Calculated properties

W in an interstitial position in m-hafnium dioxide (charge +3, spin 1/2, about C1 symmetry) was studied in r2SCAN on HSE06 geometries, where its net spin on all the Hf atoms equals 0.11 electrons, its net spin on all the O atoms equals 0.29 electrons and its net spin on all the W atoms equals 0.60 electrons.